{"formula": "Zr2CS MAX phase", "case": "N_C, 1 in every 8 substituted", "xc": "r2SCAN meta-GGA", "remark": "doubtful: it includes the strain energy of another functional's geometry", "substitution energy [eV]": -1.20}
{"formula": "TiTaSi4", "sg": "#22", "xc": "r²SCAN+SOC", "near-Fermi-level density of states (DOS, window half-width ≈ 0.4 eV) [states/eV per atom]": 0.256}
{"formula": "ordered Ba0.5Sr0.5CaNCl", "sg": "#160", "xc": "HSE06 hybrid DFT", "calculated widest DOS gap near the Fermi level EF [eV]": 2.558, "calculated energy gap between occupied and unoccupied states [eV]": 2.558}
{"formula": "ZrNbC2", "sg": "#166", "case": "(11-20) facet, slab thickness = 4.8 Å", "xc": "DFT (PBEsol)", "electron work function [eV]": 3.72}